1. MnFe3N4 in I-42m: DFT (r2SCAN) ΔE_f -0.21 eV atom⁻¹
2. Ca3Y2Sb4 in I4/mmm: DFT (r2SCAN) average volume per atom 34.2 A^3/atom
3. niobium boride Nb7B2 in P4/mbm, tetragonal: DFT (r2SCAN) net magnetic moment μ 0.00 μ_B/atom
4. niobium vanadium sulfide NbVS4 in Pmma, orthorhombic: r²SCAN+rVV10 ΔE_f -1.13 eV atom⁻¹
5. MoB2O6 in Cm, monoclinic: hybrid DFT (HSE06) calculated min. direct gap 3.86 eV
6. TlPbOI in C2/m, monoclinic: r²SCAN+rVV10 net magnetic moment μ 0.00 μ_B/atom
7. Mg10MnBi6Te2 in P3m1: r²SCAN+rVV10 modulus of rigidity 15 GPa, Young's modulus 38 GPa
8. copper tantalum tungsten oxide CuTaWO7 in P1, triclinic: r²SCAN+rVV10 calculated band-gap energy 0.29 eV
9. ZnGe2(NH3)2(CH3)2SeS3 in P1, triclinic: derived from DFT (r²SCAN) band gap of the r2SCAN starting point for G0W0 2.94 eV
10. (10-13)-oriented Cs3Sb2Br9 surface in P-3m1, trigonal: DFT (r2SCAN) surface energy γ 0.10 J/m^2
11. calcium iridium oxide Ca3IrO5 in P-1, triclinic: r²SCAN+rVV10 largest atom-resolved magnetic moment 0.48 Bohr magnetons, magnetisation μ_0M 0.00 T, magnetic energy difference ΔE = E_other − E_FM (lowest-energy other order) -5 meV per magnetic atom
12. hafnium vanadium oxide HfVO3 in R-3, rhombohedral: r²SCAN+U calculated band-gap energy 2.39 eV
13. MgCN2 in Pnnm, orthorhombic: the RPA on the volume (on r²SCAN's orbitals) volume in the random-phase approximation 10.43 A^3/atom
14. perovskite NaSbO3: DFT (r2SCAN) bulk modulus B_0 150 GPa
15. LiTiSCl3 in P-31m, trigonal: hybrid DFT (HSE06) calculated band-gap energy 1.08 eV
16. lithium indium ruthenium oxide LiIn2RuO6 in R3, rhombohedral: DFT (r2SCAN) average volume per atom 11.6 A^3/atom
17. BaFeTe3 in P1: DFT (r2SCAN) largest atom-resolved magnetic moment 2.88 Bohr magnetons, magnetisation μ_0M 0.00 T, magnitude of the spin polarisation P at the Fermi energy 0.00 %, magnetic energy difference ΔE = E_other − E_FM (lowest-energy other order) -12 meV per magnetic atom
18. Na4MgWO6 in C2/m, (11-1) surface: r²SCAN+rVV10 surface energy γ 0.85 J/m^2
19. hafnium titanium nitride Hf3TiN in C2/m, monoclinic, (11-1) slab: DFT (r2SCAN) E_vac − E_F 4.29 eV
20. cobalt manganese selenide Co3MnSe4 in P-3m1, trigonal: r²SCAN+rVV10 largest atom-resolved magnetic moment 4.18 Bohr magnetons, magnetisation μ_0M 0.78 T, magnitude of the spin polarisation P at the Fermi energy 41 %, magnetic energy difference ΔE = E_other − E_FM (lowest-energy other order) 7 meV per magnetic atom
21. cobalt palladium germanide CoPd5Ge3 in R3m, rhombohedral: DFT (r2SCAN) average volume per atom 14.6 A^3/atom
22. LiAlSiSe4 in I-4: HSEsol calculated band-gap energy 3.75 eV
23. barium chromium titanium oxide BaCr2TiO6 in Cmcm, orthorhombic: r²SCAN+U average volume per atom 14.1 A^3/atom
24. niobium chromium aluminum carbide NbCr2AlC2 in P63/mmc, hexagonal: DFT (r2SCAN) density ρ 5.79 g/cc, formation energy with respect to competing phases -6 meV atom⁻¹, energy of cohesion 5.67 eV atom⁻¹, total DOS at the Fermi energy 0.28 per eV per atom